{"compound": "K2Tl3Cl5", "space_group": "C2/m", "method": "r2SCAN+rVV10", "NN Tl–Cl separation [angstrom]": 3.00, "NN K–Cl separation [angstrom]": 3.18}
{"compound": "MnF2", "space_group": "Fm-3m", "method": "r2SCAN+U", "NN Mn–F separation [angstrom]": 2.24}
{"compound": "Zn4Pt2Y3", "space_group": "C2/m, No. 12", "method": "DFT-r2SCAN", "shortest Zn–Zn bond length [angstrom]": 2.49, "NN Pt–Zn separation [angstrom]": 2.57, "NN Y–Pt separation [angstrom]": 2.97}
{"compound": "ZnRh3", "space_group": "C2/m, No. 12", "method": "DFT-r2SCAN", "shortest Rh–Rh bond length [angstrom]": 2.66, "NN Rh–Zn separation [angstrom]": 2.67}
{"compound": "GaCu2Pd8", "space_group": "C2/m, No. 12", "method": "DFT-r2SCAN", "NN Pd–Cu separation [angstrom]": 2.62, "NN Pd–Ga separation [angstrom]": 2.65}
{"compound": "CuCaSr3", "space_group": "P21/m, No. 11", "method": "DFT-r2SCAN", "shortest Cu–Cu bond length [angstrom]": 2.48, "NN Sr–Cu separation [angstrom]": 3.05, "NN Sr–Ca separation [angstrom]": 3.88}
{"compound": "AlSc5Sb2", "space_group": "I4/mcm, No. 140", "method": "DFT-r2SCAN", "shortest Al–Al bond length [angstrom]": 2.84, "shortest Sc–Sc bond length [angstrom]": 2.84, "NN Sc–Sb separation [angstrom]": 2.92, "NN Sc–Al separation [angstrom]": 2.93}
{"compound": "Li2CrUS4", "space_group": "P2/m", "method": "DFT-r2SCAN", "NN Cr–S separation [angstrom]": 2.53, "NN Li–S separation [angstrom]": 2.61, "NN U–S separation [angstrom]": 2.69}